Computed values

* Pt1 S2 Se2 Sn1, 2D sheet, uniaxial strain of +2% in the sheet plane, transverse to the shortest primitive vector, no Poisson relaxation: PBE0@PBE (remark: doubtful) ionization potential 6.4 eV